DFT results

r²SCAN gives K2NiF4-type rubidium tetrafluorozincate (space group I4/mmm) an incompressibility of 46 GPa.